Crystal & Symmetry & System & Functional & Remark & Result \\
\hline
monoclinic HfO$_2$ & - & complex formed by Sn incorporated on the Hf sublattice and an O self-interstitial (Sn$_\text{Hf}$–O$_\text{i}$), charge +1, spin 1/2, about C1 symmetry, nucleus: Sn with 7 O at 2.03 to 2.40 Å, part of the defect, 2.84 Å from the atom with the most spin & PBEsol on HSE06 geometries & the isotropic part lacks core polarization & isotropic component of the tin-119 hyperfine tensor -62.3 MHz; axial component b of the tin-119 hyperfine tensor (A∥ = A$_{iso}$ + 2b) -8.08 MHz \\
a shorted capacitor of wurtzite Al0.75Y0.25N (0001) between Ta-ended TaC(111) electrodes & - & 8 cation planes thick, ordered alloy with zigzag chains of the rarer cation, rock-salt TaC strained to fit the film, abrupt single-domain model, at the interface that the polarization points toward & r2SCAN+rVV10 & not checked against measurements; the electrode is strained by up to 6.2% & N(film)–Ta(electrode) contacts per unit interface area 2.7 per nm²; shortest N(film)–Ta(electrode) distance 2.34 Å; mean interfacial bond length between film N and electrode Ta 2.34 Å; Al(film)–Ta(electrode) contacts per unit interface area 24.2 per nm²; shortest Al(film)–Ta(electrode) distance 2.92 Å; mean interfacial bond length between film Al and electrode Ta 3.02 Å \\
CaF$_2$ & Fm$\bar{3}$m & Na incorporated on the Ca sublattice (Na$_\text{Ca}$), net magnetization 2 μB (q = +1), 1 μB (q = 0) & DD-r2SCAN & - & mass-weighted displacement ΔQ between charge states +1 and 0 4.55 amu^½ Å; largest single-atom relaxation between charge states +1 and 0 0.61 Å \\
Cl-terminated Si(111) with one Cl per top-layer Si atom & - & etch step (*Si)2SiCl2 → the surface without it + SiCl2(g) (SiCl2 leaving; once the site has reacted with 1 Cl2), periodic surface cell, 1.15 nm² in area & RPBE//r2SCAN+rVV10 & r2SCAN+rVV10 missed its lab check on barriers; a structure isn't fully relaxed; an adsorbed atom starts beneath the surface; includes the strain of a crowded layer; its electronic state is in doubt & forward activation energy 0.52 eV \\
one Re atom on free-standing monolayer 1T-TiS2 with one S vacancy in the upper face & - & - & rev-vdW-DF2 on r2SCAN+rVV10 geometries & not checked against measurements; a trap on the path costs more to leave & permeation barrier through the sheet from the upper side, relative to the adsorption site where the atom lands 0.49 eV; activation energy for passing through the sheet from below, starting from the landing site 1.07 eV \\
a single B adatom on bare β-Mo2N(001) & - & - & RPBE & the same calculation in r2SCAN+rVV10 missed its lab check on barriers & minimum activation energy for surface diffusion by hopping 2.477 eV \\
water attack on the Si-O bond of SiF$_3$-OH, assisted by H$_3$PO$_4$, in aqueous solution & - & 3 added explicit waters, c(etchant) = 1 mol/L, along the associative path & ωB97M-V/SMD//B3LYP-D4 & this method missed its lab check & gas-phase electronic energy component of the Gibbs free energy of activation at 25 °C -35.6 kJ/mol; implicit solvation contribution to the free energy barrier at 25 °C 9.5 kJ/mol; ΔZPE‡ at 25 °C 10.2 kJ/mol; ΔH$_{therm}$ contribution to ΔG‡(25 °C) -3.8 kJ/mol; activation entropy term −TΔS‡ at 25 °C 60.6 kJ/mol \\
Ir & Fm-3m & step along [001] on the (110) surface, unreconstructed, one layer high, from the vicinal (430) surface with terraces 9.5 Å wide & GGA-PBEsol & rough, as it depends on the slab's thickness; such dipoles came out smaller than the few measured ones & electric dipole moment of one repeat length of step (positive for work function change ΔΦ < 0) 0.018 D \\
HfZrO4 & Pc & vacancy of O next to a vacancy of Zr, on the O site with 1 Hf + 2 Zr neighbours at a mean 2.11 Å, net spin 1 μB at charge +1 and 0 μB at charge 0, in a metastable form at charge +1 & r²SCAN & from an extrapolated curve; such barriers missed their lab check, and real ones can be far lower & activation barrier for capture of an electron at charge +1, Marcus model 2.44 eV \\
amorphous-phase In$_2$O$_3$ & - & In atom (bonded to 6 O at 2.07 to 2.37 Å), defect-free, melt-quenched sample 6 & r²SCAN & such values missed their lab check, which had only other elements; a learned potential made the glass & ¹¹⁵In nuclear quadrupole coupling constant (C_Q) -123 MHz; electric-field-gradient (EFG) asymmetry η 0.64 \\
Pd in place of one Si atom 3.0 Å below the Co/Si-terminated CoSi(100) surface & - & - & r2SCAN+rVV10 on rescaled rev-vdW-DF2 geometries & the same calculation in rev-vdW-DF2 missed its lab check on pure metals; the slab may have a lower magnetic state; the clean slab may be magnetic & E$_f$(Pd_Si) with respect to solid Pd and Si 2.39 eV \\
CoCp2 adsorbed on a free monolayer of WSe2 & - & coverage 0.66 per nm², intact & r2SCAN+rVV10 & not checked against measurements; the gap nearly closes, so it's sensitive to the cell and method & binding energy to the surface (negative if bound) -0.50 eV \\
AlNi & Pm$\bar{3}$m & freestanding [100]-oriented nanowire, 2.33 nm in diameter,, 104 atoms per unit cell, composition Al$_{52}$Ni$_{52}$ & r²SCAN & - & fractional coordination loss 1 − ⟨Z⟩/Z$_{bulk}$ of the ideal cut (neighbors within 2.97 Å) 11 %; ratio of undercoordinated to total atoms N$_{uc}$/N$_{tot}$ for the ideal bulk truncation 38 % \\
the aqueous reaction HCl + Sc(OH)2(NHScCl2(H2O))(H2O) → Sc(OH)2(NH2)(H2O) + ScCl3(H2O) & - & undissociated molecules at 1 mol/L in pure water, no explicit solvent & PBE0-D3(BJ)/SMD//B3LYP-D4 & checked against only a few measurements & free-energy change ΔG from reactants to products at 25 °C -85.4 kJ/mol \\
hydroxylated anatase TiO2(001), with 4.7 terminal OH per nm² & - & C atom (in C3H6O; bonded to O and 2 C, and to O of the surface) of reacted acetone (turned into C3H7O2 (with OH from the slab, on Ti)), coverage 0.78 per nm² & r2SCAN ΔSCF on r2SCAN+rVV10 geometries & not checked against measurements; the real surface's full reconstruction is left out; other products may be lower & core-level C 1s binding-energy shift (relative to C bonded to O and 2 C in gaseous acetone) -0.23 eV; initial-state part of the C 1s shift (relative to C bonded to O and 2 C in gaseous acetone) 1.59 eV; final-state (screening) part of the C 1s shift (relative to C bonded to O and 2 C in gaseous acetone) -1.82 eV \\
the gas-phase dissociative ionization e⁻ + MnCl(CO)3 → MnCl(CO)2⁺ + CO + 2 e⁻ & - & - & CCSD(T)//ωB97X-D3(BJ) & not checked against measurements; a large triples correction & thermochemical onset at 0 K 8.03 eV \\